Simulation summary

According to r2SCAN, boron trapped by the aluminum vacancy in tetragonal TiAl (titanium aluminide) (P4/mmm) (B next to 8 Ti and 4 Al) (remark: run without spin, though r2SCAN would give the crystal moments; rough, from a coarse k-mesh) has a defect relaxation volume of -11.1 Å^3.
According to DD-r2SCAN, interstitial H (H_i) in AlN (aluminum nitride) (in its lowest form at each charge) (remark: not checked against measurements) has a relaxation volume (charge state +1, electron reservoir at the VBM) of 5.2 Å^3, a relaxation volume ΔV_rel of the +1 charge state, Fermi energy at the conduction band edge of 12.3 Å^3, a biaxial strain coefficient of the formation energy ((001) plane, tensile strain positive) in charge state +1, Fermi energy at the valence-band maximum of 9 meV/% and a rate of change of formation energy with axial tensile strain, stress applied along [100] only, charge +1, electron chemical potential at the valence band maximum of 3 meV/%.